Simulation summary

DFT (r2SCAN) gives Sr3Zn6Ga3PbGe2 (Fmm2) a density of states within about 0.4 eV of the Fermi energy of 0.243 states/eV per atom and an E_mix (ref. SrZn2GaGe and SrZn2GaPb, both I4mm) of 2.670 meV per atom.
DFT-PBEsol gives the (010) surface of GeSe (Imm2, orthorhombic) (film thickness 15.8 Å) a calculated band gap of 0.37 eV. In experiments on bulk GeSe (orthorhombic, Pnma), the band gap is 1.16 eV.
DFT (r2SCAN) predicts that Ga_Al (next to 12 Al) in Cu2Al5 (R-3m, rhombohedral) (substituted fraction x = 1/35) has a substitution energy of 0.19 eV.
hybrid DFT (HSE06) gives Zr3Ni4Ge2Si2 (Immm) a calculated band gap of 0.00 eV.
hybrid DFT (HSE06) gives Ag_Pt (10-fold site) in CaPt4Ga6 (P-6m2, hexagonal) (substituted fraction x = 1/12) a density of states within about 0.4 eV of the Fermi energy of 0.297 states/eV per atom.
DFT-PBEsol predicts that the (101) surface of Ti3RuZn2 (P4/mmm, tetragonal) (film thickness 8.8 Å) has a surface energy of 2.37 J/m².
vdW-DF2 predicts that Y2NiZnO6 (R-3, rhombohedral) (remark: doubtful) has a direction-averaged hole mass m_h (harmonic mean) of 2.734 m_0.
DFT (r2SCAN) gives Y_La (next to 2 As, 1 Sb and 3 Te) in La6Sb2AsTe3 (P-1, triclinic) (substituted fraction x = 1/18) a lattice parameter a of 4.547 angstrom, a unit-cell parameter b of 9.173 angstrom, a cell parameter along the c axis of 10.22 angstrom, an average distance from the dopant site to its 6 nearest neighbors of 3.156 angstrom and a volumetric strain based on volume per atom of -0.719 %.